Calculated properties

formula	case	theory	remark	result
β-Si3N4(0001) (NH2: 6.0 nm⁻², NH: 6.0 nm⁻²)	band of the antisymmetric N-H stretch of NH2 bonded to Si (one mode per cell) at the reacting site after the step N-HfCl(NH2)2* + NH3 → N-Hf(NH2)3* + HCl (earlier: HfCl4 binds at N-H and loses Cl as HCl, then NH3 replaces the grafted group's Cl with NH2, releasing HCl (twice)), 1.5 nm² cell	DFT (PBEsol)	the product may have lower forms	average length of the stretching bonds 1.023 angstrom
α-cristobalite SiO2(101) with 4.9 single silanols per nm²	band of the symmetric C-H stretch of CH2 bonded to two C (one mode per cell) at the reacting site after the step Ru(chd)(CO)3 → Ru(chd)(CO)2* + CO (chd = 1,3-cyclohexadiene), 1.6 nm² cell	rev-vdW-DF2	the product may have lower forms	average length of the stretching bonds 1.107 angstrom
clean Ru(0001)	band of the C-H stretch of CH bonded to two C and Ru (4 modes per cell) at the reacting site before the step C5H5* + H* → CpH (earlier: CpH dissociates at a bond to H), 1.0 nm² cell	r2SCAN+rVV10	-	average length of the stretching bonds 1.084 angstrom; interatomic force constant along the bond axis, from the Cartesian Hessian 32.8 eV/Å²
(-111) facet of monoclinic HfO2 hydroxylated to 2.3 terminal and 2.3 bridging OH sites per nm²	band of the antisymmetric Hf-O stretch of O bonded to three Hf (mixed with the antisymmetric Hf-O stretch of O bonded to two Hf; skeletal bend at Hf bonded to seven O; one mode per cell) at the reacting site after the step O-H* + O-Hf(OH)3* → (O)2Hf(OH)2* + H2O (earlier: HfCl4 binds at O-H and loses Cl as HCl, then H2O replaces the grafted group's Cl with OH, releasing HCl (three times)), 1.3 nm² cell	r2SCAN+rVV10	the product may have lower forms	average length of the stretching bonds 1.968 angstrom; interatomic force constant along the bond axis, from the Cartesian Hessian 17.5 eV/Å²; weight of the assigned motion in the band 33 %
hydroxylated α-Al2O3(0001), with 15.3 bridging OH per nm²	band of the Hf-O stretch of O bonded to two Al and Hf (mixed with the Al-O stretch of O bonded to two Al and Hf; one mode per cell) at the reacting site after the step O-H* + HfCl4 → O-HfCl3* + HCl, 1.4 nm² cell	r2SCAN+rVV10	the product may have lower forms	average length of the stretching bonds 1.979 angstrom; interatomic force constant along the bond axis, from the Cartesian Hessian 14.5 eV/Å²; weight of the assigned motion in the band 48 %
otherwise hydrogen-covered silicon (110) face	band of the Si-H stretch of SiH bonded to three Si (3 modes per cell) beside the reacting site before the step SiHCl3(g) → SiHCl2* + Cl* (at two bonded surface atoms (bare Si and bare Si)), 1.3 nm² cell	r2SCAN+rVV10	-	average length of the stretching bonds 1.494 angstrom; interatomic force constant along the bond axis, from the Cartesian Hessian 15.8 eV/Å²
(2×1)-reconstructed Ge(100) surface with each dimer atom capped by a single H	band of the symmetric Hf-N stretch of N bonded to two C and Hf (mixed with the rock of CH3 bonded to N; symmetric N-C stretch of CH3 bonded to N; one mode per cell) at the reacting site after the step Ge-H* + Hf(NMe2)4 → Ge-Hf(NMe2)3* + HNMe2, 1.3 nm² cell	DFT (PBEsol)	the product may have lower forms	average length of the stretching bonds 2.004 angstrom
fluorinated hexagonal La2O3(0001), with 15.0 F per nm²	band of the antisymmetric La-F stretch of F bonded to three La (mixed with the antisymmetric La-F stretch of F bonded to four La; La-F stretch of F bonded to three La; 4 modes per cell), 1.2 nm² cell	DFT (PBEsol)	one of several forms of this termination	average length of the stretching bonds 2.409 angstrom
bare Mo(110)	band of the Al-C stretch of CH3 bonded to Al and Mo (mixed with the Mo-C stretch of CH3 bonded to Al and Mo; one mode per cell) at the reacting site after the step AlHMe2 → AlMe2* + H*, 1.1 nm² cell	r2SCAN+rVV10	the product may have lower forms	average length of the stretching bonds 2.087 angstrom; interatomic force constant along the bond axis, from the Cartesian Hessian 5.0 eV/Å²
clean Ir(111)	band of the symmetric W-Cl stretch of Cl bonded to Ir and W (one mode per cell) at the reacting site after the step WCl5 → WCl4* + Cl*, 1.0 nm² cell	DFT (PBEsol)	the product may have lower forms	average length of the stretching bonds 2.378 angstrom